Simulation summary

crystal & symmetry & case & theory & remark & result \\
\hline
α-Al$_{2}$O$_{3}$ & - & oxygen-carbon pair ($\mathrm{O_{i}}$–$\mathrm{C_{Al}}$), charge +1, C1 symmetry, local vibrational mode: the highest of 4, mainly a stretch of O-C & PBEsol at r2SCAN's lattice & its lab check passed, but had no case like this & mode frequency (harmonic) 1107 cm⁻¹ \\
Si(100)-(2×1):H,OH (one of each per dimer, OH at the same end of every dimer in a row) & - & loss peak (mostly the Si-H stretch of SiH bonded to three Si) in the infrared difference spectrum (after less before, reacting groups only, field normal to the surface, 20 cm-1 line width) of the step O-H* + HfCl4 → O-HfCl3* + HCl, 1.2 nm² cell & r2SCAN+rVV10 & the product may have lower forms & harmonic normal-mode frequency 2149 cm⁻¹ \\
hydroxylated (-111)-oriented monoclinic HfO$_{2}$ surface with 2.3 × 10¹⁴ terminal and 2.3 × 10¹⁴ bridging OH per cm² & - & band of the Hf-O stretch of OH bonded to Hf (mixed with the torsion of OH bonded to Hf; one mode per cell) at the reacting site before the step OH* + EtSH → SEt* + H2O, 1.3 nm² cell & GGA-PBEsol & such values missed their lab check in r2SCAN+rVV10 & harmonic normal-mode frequency 508 cm⁻¹ \\
beta-Si3N4 & P63/m & Mg on Si's site next to Ti on Si's site, charge -2, C1 symmetry, local vibrational mode: the 3rd highest of 4, mostly of atoms other than the defect's Mg & r²SCAN & may lie within the host's longitudinal optical band & mode frequency (harmonic) 1145 cm⁻¹ \\
α-cristobalite SiO$_{2}$(101) surface with 4.9 single silanol groups per nm² & - & band of the symmetric C-H stretch of CH3 bonded to C (one mode per cell) at the reacting site after the step O-H* + Ru(EtCp)(dmpd) → O-Ru(EtCp)* + Hdmpd (dmpd = 2,4-dimethylpentadienyl), 1.6 nm² cell & rev-vdW-DF2 & such values missed their lab check in r2SCAN+rVV10; the product may have lower forms & harmonic normal-mode frequency 2944 cm⁻¹ \\
InGaZnO$_{4}$ & P2/m & hydrogen-nitrogen pair ($\mathrm{H_{i}}$–$\mathrm{N_{O}}$), Ga and Zn ordered in rows, charge 0, Cs symmetry, local vibrational mode: the highest of 3, mainly a stretch of N-H & RPBE at r2SCAN's lattice & - & mode frequency (harmonic) 3433 cm⁻¹ \\
4H-SiC & - & oxygen-hydrogen pair ($\mathrm{O_{i}}$–$\mathrm{H_{i}}$), 4H polytype, charge +1, Cs symmetry, local vibrational mode: the 6th highest of 7, in a phonon gap & r²SCAN & its lab check passed, but had no case like this & mode frequency (harmonic) 721 cm⁻¹; harmonic vibrational frequency of the deuterated defect (H → D) 702 cm⁻¹; harmonic wavenumber after ¹⁶O → ¹⁸O isotopic substitution of the defect's oxygen 702 cm⁻¹ \\
gaseous GeFCl⁻ & - & doublet, anion of: chlorofluorogermylene & ωB97X-D3(BJ) & - & harmonic wave number ν̃ of vibration 1 of 3 in order of increasing energy 172 cm⁻¹; harmonic wave number ν̃ of vibration 2 of 3 in order of increasing energy 293 cm⁻¹; harmonic wave number ν̃ of vibration 3 of 3 in order of increasing energy 547 cm⁻¹ \\
Ge(100)-(2×1):H,OH (one of each per dimer, OH at the same end of every dimer in a row) & - & band of the Ge-O stretch of OH bonded to Ge (one mode per cell) at the reacting site after the step O-H* + Hf(NMe2)4 → O-Hf(NMe2)3* + HNMe2, 1.3 nm² cell & rev-vdW-DF2 & the product may have lower forms & harmonic normal-mode frequency 645 cm⁻¹ \\
C & Fd-3m & vacancy of C next to interstitial H, charge -1, C3v symmetry, local vibrational mode: the 2nd highest of 2, a bend or wag of H across its bond to C, 2-fold degenerate & RPBE at r2SCAN's lattice & - & mode frequency (harmonic) 1359 cm⁻¹ \\
wurtzite GaN & - & oxygen-for-nitrogen substitution ($\mathrm{O_{N}}$), charge +1, C3v symmetry, local vibrational mode: the 2nd highest of 2, in a phonon gap & PBEsol at r2SCAN's lattice & its lab check passed, but had no case like this & mode frequency (harmonic) 412 cm⁻¹ \\
gaseous TaOBr⁻ & - & doublet, anion of: bromooxotantalum & ωB97X-D3(BJ) & - & harmonic wave number ν̃ of vibration 1 of 3 in order of increasing energy 90 cm⁻¹; harmonic wave number ν̃ of vibration 2 of 3 in order of increasing energy 213 cm⁻¹; harmonic wave number ν̃ of vibration 3 of 3 in order of increasing energy 970 cm⁻¹ \\